Computed values

compound, system, functional, remark, shortest I–Al bond length between adsorbate and surface [Å], length of the I–H bond in the adsorbed state [Å]
HI on RuAl(100) with Al termination and an I precoverage of 5.6 per nm², 1.07 nm² cell, rev-vdW-DF2, an adsorbed state may be short-lived, 2.94, 1.67